Calculated properties

compound & symmetry & case & theory & remark & total spin magnetic moment of the cell [μB] & max. atomic spin moment m_s [μB] \\
\hline
tetragonal SnMg2SiN4 & I-4 & Cu_Mg (site 1 of 2), 1 in 8 & LDA & - & 1 & 0.433 \\
Ga3InSe4 & - & Hg_In in a sheet, 1 in 4 & GGA-PBE & doubtful & 0.500 & 0.034 \\
orthorhombic GeSiO4 & P21212 & Bi_Ge, 1 in 4 & GGA-PBE & doubtful & 0.275 & 0.064 \\
rhombohedral Ti2NiCoO6 & R3 & neutral Co_Ti (site 1 of 2), 40-atom cell & GGA-PBEsol & not the ground state & 21 & 2.491 \\
tetragonal Ba2F2BrCl & P4mm & Se_Cl, 1 in 4 & r²SCAN & - & 1 & 0.503 \\
BaHfO2S & P4mm & neutral Hf vacancy, 30-atom cell & GGA-PBEsol & doubtful: the moment doesn't fit the electron count, so bands are partly filled on this k-mesh & 3.698 & 0.794 \\
cubic Na3SbSe4 & I-43m & As substituting for Se, 1 in 16 & GGA-PBEsol & - & 1 & 0.303 \\
orthorhombic cadmium diphosphide & Pna21 & neutral Vac_P (site 1 of 2), 24-atom cell & r²SCAN & - & 0.999 & 0.220 \\
B2 CoFe & Pm-3m & Pd substituting for Co, 25% Pd & revPBE & - & 17.52 & 3.021 \\
Mg3SSeTe & P3m1 & Al substituting for Mg (next to 1 S and 3 Se), 1 in 12 & SCAN & doubtful & 0.444 & 0.059 \\
monoclinic ZrHfS2TeSe & Pm & Cl_S (site 4 of 4), 1 in 8 & PBE+D3(BJ) & doubtful: the moment doesn't fit the electron count, so bands are partly filled on this k-mesh & 0.615 & 0.112 \\
GeSi3O8 & Cmmm & B substituting for Si (site 1 of 2), 1 in 12 & GGA-PBEsol & doubtful: the moment doesn't fit the electron count, so bands are partly filled on this k-mesh & 0.864 & 0.144 \\
rhombohedral CuHFCl & R3m & Co_Cu, under -1% of biaxial strain in the (0001) plane (on the ordered crystal's own axes), 1 in 8 & PBE+D3(BJ) & - & 2 & 1.829 \\
orthorhombic IGZO & Imma & neutral Zn_In, 28-atom cell & r²SCAN & - & 1 & 0.131 \\
rhombohedral AlScCl6 & R-3 & Hg_Al, 1 in 4 & GGA-PBEsol & - & 0.909 & 0.066 \\
cubic RbCs3F4 & Pm-3m & neutral Vac_F (next to 6 Cs), 32-atom cell & GGA-PBE & - & 0.965 & 0.014 \\